- N2 Si1 Zn1 [P-6m2]: LDA+SOC electronic DOS in a window of about ±0.2 eV centered on the Fermi energy 0.273 states/eV per atom, avg. Fermi velocity vF 5.091 10⁵ m/s